Calculated properties

bare TiN(100), N atom (bonded to 2 C and Si, and to Ti of the surface; one of 2 alike) of intact adsorbed SiMe2(NMe2)2, coverage 0.86 per nm²
functional: PBEsol ΔSCF on r2SCAN+rVV10 geometries
remark: not checked against measurements; the hole is probably overscreened in this small cell
core-level N 1s binding-energy shift (relative to N bonded to 2 C and Si in gaseous SiMe2(NMe2)2, after adding the adsorbate-free surface's work function): -0.13 eV

wurtzite Al0.67Sc0.33N alloyed with La at 16.7% of the cation sites, (0001) film, -2% biaxial strain, one Al24Sc16La8N48 SQS, single-domain
functional: DFT (PBEsol)
remark: not checked against measurements
elastic constant C11: 191 GPa
elastic constant C12: 134 GPa
elastic constant C13: 113 GPa
elastic constant C33: 194 GPa
elastic constant C44: 46 GPa

MoO(OH)Cl2* dissociation into MoOCl2* and OH* on Mo(110)
functional: harmonic transition-state theory on rev-vdW-DF2
remark: this method missed its lab check on barriers; the saddle has no imaginary mode on a rigid slab; further bonds break past the saddle
log10 of the forward rate constant in s⁻¹ (200 °C): 8.1
log10 of the forward rate constant in s⁻¹ (300 °C): 9.0
log10 of the forward rate constant in s⁻¹ (400 °C): 9.6
log10 of the backward rate constant in s⁻¹ (300 °C, per site at unit coverages): 6.5

monoclinic HfO2 (#14), vanadium interstitial, at the lowest point of the migration energy curve
functional: r2SCAN meta-GGA
remark: a rival form or path lies close; the supercell may bias an open shell's anisotropy; not checked against measurements
lowest principal value of the elastic dipole (positive if it expands the crystal) (charge +2, Fermi level at the valence band top): -4.6 eV
middle principal value of the elastic dipole (positive if it expands the crystal) (charge +2, Fermi level at the valence band top): 11.3 eV
highest principal value of the elastic dipole (positive if it expands the crystal) (charge +2, Fermi level at the valence band top): 19.0 eV

Re_i in amorphous Ti37Al27C36, relaxed from the largest voids, site-averaged
functional: r2SCAN meta-GGA
remark: a learned potential made the glass
magnetic moment of Re (at rest): 0.0 μB
distance from Re to its nearest atom (at rest): 2.18 Å

gas-phase reaction Pb(OMe)4 → Pb(OMe)3 + OMe
functional: ωB97M-V//PBE0-D3(BJ)
remark: not checked against measurements
bond dissociation enthalpy at 298 K: 171.1 kJ/mol
Gibbs energy of reaction at 298 K and 1 bar: 120 kJ/mol
Gibbs energy of reaction at 500 K and 1 bar: 83 kJ/mol
Gibbs energy of reaction at 700 K and 1 bar: 46 kJ/mol

MoN (#62), Co diffusing by the vacancy mechanism, on the Mo site, paired with a V_Mo, axes b < c < a
functional: RPBE on r2SCAN geometries
remark: not checked against measurements; the perfect host can distort, which makes this less sure; activation energies built on it missed their lab check
migration barrier (along [010]): 2.14 eV
upper bound on the migration barrier (within the (100) plane): 2.54 eV
top of the highest hop in which the guest moves (above the lowest guest-vacancy pair): 0.92 eV

NiSi (#62), freestanding 0.77-nm-thick (100)-oriented thin film, 12 atomic planes, both sides ending in Si 0.87 Å above the adjacent Ni plane as cut, ordered O overlayer adsorbed on the upper side at 5.4 atoms nm⁻², current in the [010] direction at 300 K
functional: PBEsol on rescaled r2SCAN geometries
remark: not checked against measurements
ballistic conductance per width: 6.59 G₀/nm
ballistic conductance per cross-sectional area: 0.667 ×10¹⁵ S/m²
ratio to the bulk's ballistic conductance per area: 1.16
ratio to the bulk's conductivity (at the same constant relaxation time): 0.782
ratio to the clean film's ballistic conductance (along the same crystal direction): 1.01

polar orthorhombic (Pca21) Hf0.5Zr0.5O2 with Si on 9.38% of the cation sites, fully relaxed (zero stress), one Zr15Hf14Si3O64 SQS realization, single ferroelectric domain, Voigt axes 1 ∥ long lattice vector and 3 ∥ P counted from fluorite
functional: DFT (PBEsol)
remark: not checked against measurements
elastic constant C44: 70 GPa
elastic constant C55: 40 GPa
elastic constant C66: 86 GPa

reaction MoOI2(g) + e⁻ → MoI2⁺(g) + O(g) + 2e⁻
functional: r2SCAN-D4//ωB97X-D3(BJ)
remark: not checked against measurements
thermochemical threshold energy at 0 K: 14.69 eV

dissociative electron attachment to gas-phase SiHF2I yielding H⁻ and SiF2I
functional: PBE0-D3(BJ)//ωB97X-D3(BJ)
remark: not checked against measurements
thermochemical threshold energy at 0 K: 3.16 eV

C grain-boundary diffusion in fcc Rh along the Σ5 (310)[001] symmetric tilt boundary
functional: r2SCAN meta-GGA
remark: this method missed its lab check
energy of the substitutional C above the most stable state of C there: 1.48 eV
energy of the interstitial C above the most stable state of C there: 0.00 eV

the gas-phase dissociative ionization e⁻ + CF3Cl → CF3 + Cl⁺ + 2 e⁻
functional: r2SCAN-D4//ωB97X-D3(BJ)
thermochemical threshold energy at 0 K: 16.61 eV

C at the asymmetric 35.4° grain boundary (1 -4 1)/(-11 -4 5) (Σ27) in fcc Cu, lowest-energy structure located, 4.92 solutes per nm²
functional: r2SCAN + Landauer transport
remark: this method missed its lab check on pure metals' clean boundaries; a lower structure may exist
specific resistance added to the clean boundary's: 0.439 fΩ m²
specific resistance: 0.606 fΩ m²
mean electron reflection probability: 40.7 %
Landauer conductance per area: 0.6710 ×10¹⁵ S/m²

hydrogenated a-Si containing 10 atomic percent hydrogen (represented by H12Si108), reaction Si-Si + H2 → Si-H + H-Si of one molecule with one Si-Si bond, one typical bond, r = 2.33 Å, CN = 4 for the attacked Si and 4 for the leaving Si, all neighbors Si, leaving-atom angles to the bond 89°/111°/134°
functional: transition-state theory on r2SCAN+rVV10
remark: not checked against measurements; a learned potential made the glass; other bonds change too; no tunnelling or back reaction
log10 of the prefactor in s⁻¹ (including the zero-point term, 25 °C): 10.6
log10 of the rate constant in s⁻¹ (once the molecule is beside the bond, 400 °C): -4.2
log10 of the prefactor in s⁻¹ (including the zero-point term, 400 °C): 9.9
log10 of the rate constant in s⁻¹ (once the molecule is beside the bond, 900 °C): 1.5
log10 of the prefactor in s⁻¹ (including the zero-point term, 900 °C): 9.6

an adlayer of CH3 on Mo/N-terminated β-Mo2N(001), 1.08 nm² cell
functional: rev-vdW-DF2
remark: not checked against measurements
mean adsorption energy per adsorbate (negative if bound) (9.3 per nm²): -2.13 eV
mean adsorption energy per adsorbate (negative if bound) (11.1 per nm²): -1.79 eV